Simulation summary

formula & space group & method & result & measured \\
\hline
CsNb2O4 & Pmm2 & r2SCAN & maximum local magnetic moment 0.09 μ_B; net magnetization 0.03 T; absolute value of the spin polarization at E$_F$ 37 %; energy gain of the FM state over the most stable alternative spin configuration 13 meV per magnetic atom & - \\
berlinite (AlPO$_4$) & P3$_1$21 & r2SCAN & D$_{calc}$ 2.61 g/cm3; crystal binding energy relative to isolated atoms 5.92 eV atom⁻¹ & density = 2.57 g/cm³ (printed as specific gravity) \\